Simulation summary

HfTiO$_{4}$ [Pmmm], -3.6% uniaxial strain parallel to [100] | PBEsol | cell volume per atom 11.3 Å³/atom
SnSi5C4Ge2 [Cm], +0.75% biaxial strain in the (010) plane | SevenNet-l3i5 (machine-learned potential) | cell volume per atom 14.7 Å³/atom
Zr$_{2}$TiMoS$_{8}$ [P2/m], -2% uniaxial strain parallel to [100] | rev-vdW-DF2 | cell volume per atom 19.7 Å³/atom
LiLaW$_{2}$Se$_{8}$ [I$\bar{4}$] | PBEsol | cell volume per atom 26.3 Å³/atom
CdZnSeTe [P3m1], -1.5% biaxial strain in the (10-10) plane | PBE | cell volume per atom 29.0 Å³/atom
In$_{2}$PF [P4/nmm] | SevenNet-l3i5 (machine-learned potential) | cell volume per atom 22.0 Å³/atom
ZrAlB$_{4}$ [Pmmm], +1% (001) biaxial strain | LDA | cell volume per atom 9.2 Å³/atom
GeSiO4 [P-421m], +2.4% biaxial strain in the (001) plane | PET-OMat-S (machine-learned potential) | cell volume per atom 9.2 Å³/atom